[SCAN+rVV10] Ag5CuAu (space group #10): computed energy gap = 0.00 eV
[HISS] InGa7TeSe7 (space group #156): computed width of the largest electronic gap close to E_F = 1.234 eV, computed electronic gap between occupied and empty levels = 1.234 eV
[MS2] CdS (101) (space group #136), slab thickness = 10.7 Å: VBM depth below vacuum = 6.11 eV [measured: CdS (P63mc): ionisation energy 7.21 eV]
[DFT (PBEsol)] TiAl2 (space group #65), substitutional Cu impurity at the Al site (site 3 of 3), on 1 of 24 sublattice sites: ΔE_sub = 0.44 eV